{"compound": "HgCl", "space_group": "Immm", "method": "r²SCAN+rVV10", "magnetic moment [μB per atom]": 0.0}
{"compound": "Na2ZnTe2", "space_group": "Ibam", "method": "PBE", "magnetic moment [μB per atom]": 0.0}